Calculated properties

Crystal & Symmetry & System & Theory & Result \\
\hline
Sn₄Cu₂VZr & #99 & - & r2SCAN & bulk modulus 105 GPa \\
Cu₃Pd₂Co₂ & #44 & uniaxially strained by -1% along [100] & MACE-MPA-0 (machine-learned potential) & strain energy per atom 0.638 meV per atom; longitudinal stress in uniaxial tension (+) or compression (−) -1.610 GPa \\
Al₂GaSe₃ & #12 & - & r²SCANh & calculated band-gap energy 2.63 eV \\
As₄SiS₈ & #216 & at 4.5 gigapascals & HSE06 & strong-absorption onset (α = 10 μm⁻¹) 2.511 eV; reflectance at 589 nm 35.49 %; refractive index at 589 nm 3.948; k at 589 nm 0.000; refractive index at 193 nm 1.513; k at 193 nm 2.385 \\